DFT results

Q: What does rev-vdW-DF2//r2SCAN+rVV10 give for the reaction Ga(OCH3)2* + F* + Si(CH3)3(OCH3)(g) → Ga(OCH3)3* + SiF(CH3)3(g) at the added Ga atom (originally bonded to 6 F) on GaF₃(01-12) plus one GaF₃ unit (2.01 nm² cell) (remark: not checked against measurements)?
A: The energy change on ligand uptake is -0.66 eV.

Q: What does HSE06-D3(BJ)//r2SCAN+rVV10 give for the reaction Zr(PEt3)* + PEt3(g) → Zr(PEt3)2* at a top Zr atom (originally bonded to 6 F; already out on the surface, 6.4 Å from its lattice site) on F-covered monoclinic ZrO₂(-111), 18.0 F atoms/nm² (in a rebuilt form of the surface, 1.33 nm² cell) (remark: not checked against measurements; a state may be metastable; crowded by its periodic images; the surface has many rebuilt forms, and lower ones may exist; the surface is metastable, as it has a lower form)?
A: The energy change on ligand uptake is -1.74 eV.

Task: estimate the HSE06-D3(BJ)//r2SCAN+rVV10 result for the reaction Zr* + N2H4(g) → Zr(N2H4)* at the added Zr atom (originally bonded to 6 F) on β-ZrF4(100) with one added ZrF4 unit (1.54 nm² cell) (remark: not checked against measurements).
Answer: energy change on ligand uptake -2.15 eV

Task: estimate the rev-vdW-DF2//r2SCAN+rVV10 result for the reaction Ga* + Hacac(g) → Ga(acac)* + H* (on O) at a top Ga atom (originally bonded to 3 O) on bare β-Ga2O3(010) (1.37 nm² cell) (remark: not checked against measurements; the surface is metastable, as it has a lower form).
Answer: energy change on ligand uptake -3.28 eV